Calculated properties

Y2Ni2O7 in Fd-3m, No. 227, temperature: 300, carriers: electrons, doping: 19 / r2SCAN+U / AMSET-calculated n-type mobility at room temperature along the axis with the second-highest mobility 52 cm²/Vs / ratio of POP to total scattering rate for electrons in the pristine crystal at room temperature 99 % / intrinsic electron–polar-phonon scattering rate at room temperature 32.1 per ps / electron drift mobility μ computed using AMSET at a carrier density of 10¹⁹ cm⁻³ and 300 K 48 cm²/Vs / electron conductivity σ_n at room temperature (10¹⁹ electrons/cm³, AMSET) 78 S/cm / maximum n-type power factor along the best axis at room temperature (AMSET) 32.3 μW/(cm K²)